GGA-PBEsol predicts that Ta2Mo [P-3m1] has a volume of 17 Å³ per atom.